First-principles data

orthorhombic Bi4In4K3 [Immm]
functional: Eliashberg theory (on r²SCAN's linear response, with PBEsol's spin-orbit correction)
linear specific heat coefficient γ_el (r2SCAN, incl. any SOC correction): 15.97 mJ/(mol K²)
anisotropic Eliashberg T_c (r2SCAN, with any spin-orbit correction): 2.6 K
electron-phonon coupling constant λ: 0.97
T_c (isotropic Migdal–Eliashberg): 2.4 K
clean-limit London penetration depth (r2SCAN, with any spin-orbit correction): 100 nm
clean-limit coherence length (r2SCAN, with any SOC correction): 155 nm

rhombohedral Y4P3 [R-3m]
functional: r²SCAN with the coupling to phonons
linear specific heat coefficient γ_el (r2SCAN, incl. any SOC correction): 5.13 mJ/(mol K²)